Task: estimate the r²SCAN+rVV10 result for tetragonal (P42/nmc) HfO2:Al,H with Al at a cation-site fraction of 3.12% and H at an anion-site fraction of 1.56% (stress-free, one quasi-random Hf31AlO63H cell) (remark: the tetragonal cell is distorted, and is tetragonal only on average).
Answer: mean Born charge of aluminum 3.25 e, mean Born charge of hafnium 5.18 e, mean Born charge of oxygen -2.58 e and mean Born charge of hydrogen -0.95 e